Calculated properties

1. TaSn2 on SiGe(001): DFT (r2SCAN) interface energy 0.87 J/m²
2. TaB2 deposited on α-Ga2O3(0001): DFT (r2SCAN) interface energy 0.78 J/m²
3. CrP2 deposited on Si(111): DFT (r2SCAN) interface energy 1.30 J/m²
4. SrGe deposited on 6H-SiC(000-1): DFT (r2SCAN) interface energy 1.70 J/m²